Simulation summary

| compound | system | method | remark | reaction energy of the ligand's uptake [eV] |
|---|---|---|---|---|
| ZnF2 (110) surface | reaction Zn(N2H4)* + N2H4(g) → Zn(N2H4)2* at a top Zn atom (originally bonded to 5 F), 1.65 nm² cell | rev-vdW-DF2//r²SCAN+rVV10 | not checked against measurements; a state may be metastable | -0.72 |
| CaF2 (111) surface | reaction Ca* + pyridine(g) → Ca(py)* (py = pyridine) at a top Ca atom (originally bonded to 7 F), 1.52 nm² cell | rev-vdW-DF2//r²SCAN+rVV10 | not checked against measurements | -0.61 |
| pristine monoclinic ZrO2(-111) | reaction Zr(OiPr)* + iPrOH(g) → Zr(OiPr)2* + H* (on O) at a top Zr atom (originally bonded to 6 O), 1.33 nm² cell | rev-vdW-DF2//r²SCAN+rVV10 | not checked against measurements | -1.41 |
| bare a-Al2O3 | reaction Al* + CH3OH(g) → Al(OCH3)* + H* (on O) at a top Al atom (originally bonded to 3 O), 1.11 nm² cell | RPBE//r²SCAN+rVV10 | not checked against measurements; one patch of a glass that a learned potential made | -1.20 |
| fivefold site of GaF3(01-12) | reaction Ga(C2H5)2* + F* + Zn(C2H5)2(g) → Ga(C2H5)3* + ZnF(C2H5)(g) at a top Ga atom (originally bonded to 5 F), 2.01 nm² cell | rev-vdW-DF2//r²SCAN+rVV10 | not checked against measurements; a state may be metastable | 0.28 |
| LaCl3 (10-10) surface | reaction LaI* + Cl* + HI(g) → LaI2* + HCl(g) at a top La atom (originally bonded to 8 Cl), 1.96 nm² cell | ωB97M-V//r²SCAN+rVV10 | not checked against measurements | -0.05 |
| MgF2 (110) surface | reaction Mg* + F* + CH3COOH(g) → Mg(CH3COO)* + HF(g) at a top Mg atom (originally bonded to 5 F), 1.58 nm² cell | ωB97M-V//r²SCAN+rVV10 | not checked against measurements | -0.51 |
| BaF2 (111) surface | reaction Ba* + F* + H(Me2amd)(g) → Ba(Me2amd)* + HF(g) (Me2amd = N,N'-dimethylacetamidinate) at a top Ba atom (originally bonded to 7 F), 1.48 nm² cell | ωB97M-V//r²SCAN+rVV10 | not checked against measurements | 1.30 |
| HfF4 (100) with one HfF4 unit added | reaction HfH* + F* + H2(g) → HfH2* + HF(g) at the added Hf atom (originally bonded to 6 F), 1.52 nm² cell | rev-vdW-DF2//r²SCAN+rVV10 | not checked against measurements | 2.01 |
| SnF4 (001) surface | reaction Sn* + F* + Zn(C2H5)2(g) → Sn(C2H5)* + ZnF(C2H5)(g) at a top Sn atom (originally bonded to 6 F), 1.65 nm² cell | HSE06-D3(BJ)//r²SCAN+rVV10 | not checked against measurements | -1.39 |
| α-AlF3(01-12) with one extra AlF3 formula unit | reaction Al(OiPr)2* + F* + iPrOH(g) → Al(OiPr)3* + HF(g) at the added Al atom (originally bonded to 5 F), 1.92 nm² cell | HSE06-D3(BJ)//r²SCAN+rVV10 | not checked against measurements | 0.25 |
| GaN(0001) with three Cl for every four top Ga atoms | reaction Ga* + Cl* + Htfac(g) → Ga(tfac)* + HCl(g) (tfac = trifluoroacetylacetonate) at a top Ga atom (originally bonded to 3 N and 2 Cl), 1.05 nm² cell | ωB97M-V//r²SCAN+rVV10 | not checked against measurements; the polar slab has an unscreened field | -0.18 |